Calculated properties

Pd5Au2Zn2 [C2/m, #12] was studied in HISS, where its computed band gap equals 0.00 eV.
Within HSE06, the (110) TaAu5 surface [P4/mmm, #123] (4.1 Å film) is found to have a computed band gap of 0.00 eV.